Simulation summary

LDA predicts that the neutral V(P) defect (site 2 of 4) in ordered InP0.8As0.2 (Cm, no. 8) (supercell size: 30 atoms) has a calculated width of the largest electronic gap close to EF of 0.551 eV and a calculated HOMO-LUMO gap of 0.000 eV.